DFT results

r²SCAN run on nickel aluminum silicide (Ni₃AlSi) in No. 12 finished: Ni 3d partial density of states at the Fermi level per eV per Ni atom = 0.47, Al 3p partial density of states at the Fermi level per eV per Al atom = 0.25, Si 3p partial density of states at the Fermi level per eV per Si atom = 0.24
r²SCAN run on Ta-Pd-Pt compound TaPdPt in No. 40 finished: Ta 5d partial density of states at the Fermi level per eV per Ta atom = 0.61, Pd 4d partial density of states at the Fermi level per eV per Pd atom = 0.11, Pt 5d partial density of states at the Fermi level per eV per Pt atom = 0.14